{"compound": "InGaZnO4 (R3m) with Nb on 11.1% of the Ga sites (1.4×10²¹ cm⁻³)", "system": "crystal with Ga and Zn in separate layers, periodic array of neutral dopants, at the undoped r2SCAN lattice, site symmetry m, no spin-orbit coupling", "method": "LAK on r²SCAN geometries", "remark": "not checked against measurements; another form is close in energy, and other methods may prefer it", "mean energy of the second-lowest majority-spin Nb d level in the conduction band (above the valence band edge) [eV]": 4.14, "bottom of the second-lowest majority-spin Nb d level in the conduction band (above the valence band edge) [eV]": 3.82, "top of the second-lowest majority-spin Nb d level in the conduction band (above the valence band edge) [eV]": 4.46, "filling of the second-lowest majority-spin Nb d level in the conduction band [%]": 0.0, "share on Nb of the second-lowest majority-spin Nb d level in the conduction band [%]": 61}
{"compound": "tetragonal SnO2 (P42/mnm) with 6.25% of the Sn atoms replaced by Nb (1.7×10²¹ cm⁻³)", "system": "neutral dopants arranged periodically, fixed undoped r2SCAN cell, without spin-orbit interaction", "method": "TASK on r²SCAN geometries", "remark": "not checked against measurements; dopant states pin the Fermi level, so the carrier count is an estimate", "mean energy of the second-lowest majority-spin Nb d level in the conduction band (above the valence band edge) [eV]": 4.65, "bottom of the second-lowest majority-spin Nb d level in the conduction band (above the valence band edge) [eV]": 4.37, "top of the second-lowest majority-spin Nb d level in the conduction band (above the valence band edge) [eV]": 4.85, "filling of the second-lowest majority-spin Nb d level in the conduction band [%]": 0.0, "share on Nb of the second-lowest majority-spin Nb d level in the conduction band [%]": 72}
{"compound": "SnO2 (P42/mnm) with Nb on 4.17% of the Sn sites (1.1×10²¹ cm⁻³)", "system": "periodic array of neutral dopants, at the undoped r2SCAN lattice, no spin-orbit coupling", "method": "r2SCAN", "remark": "not checked against measurements; dopant states pin the Fermi level, so the carrier count is an estimate", "mean energy of the second-lowest majority-spin Nb d level in the conduction band (above the valence band edge) [eV]": 4.01, "bottom of the second-lowest majority-spin Nb d level in the conduction band (above the valence band edge) [eV]": 3.74, "top of the second-lowest majority-spin Nb d level in the conduction band (above the valence band edge) [eV]": 4.24, "filling of the second-lowest majority-spin Nb d level in the conduction band [%]": 0.0, "share on Nb of the second-lowest majority-spin Nb d level in the conduction band [%]": 70}
{"compound": "niobium-doped R3m InGaZnO4 with a dopant concentration of 3.1×10²¹ cm⁻³ (25% of the zinc sites)", "system": "crystal with separate Ga and Zn layers, neutral dopants in a periodic supercell, undoped r2SCAN lattice parameters, without SOC", "method": "LAK on r²SCAN geometries", "remark": "not checked against measurements; the valence band edge is ill-defined", "mean energy of the second-lowest majority-spin Nb d level in the conduction band (above the valence band edge) [eV]": 5.14, "bottom of the second-lowest majority-spin Nb d level in the conduction band (above the valence band edge) [eV]": 4.76, "top of the second-lowest majority-spin Nb d level in the conduction band (above the valence band edge) [eV]": 5.41, "filling of the second-lowest majority-spin Nb d level in the conduction band [%]": 0.0, "share on Nb of the second-lowest majority-spin Nb d level in the conduction band [%]": 58}